Computed values

formula	system	theory	remark	mean solute segregation energy relative to the most stable bulk Mo site (negative for binding) [eV]
C at the asymmetric 33.6° grain boundary (-2 -13 5)/(-3 -3 2) (Σ33) in bcc Mo	lowest arrangement found, 5.73 solute atoms per nm²	RPBE	not checked against measurements; a lower structure may exist	-2.04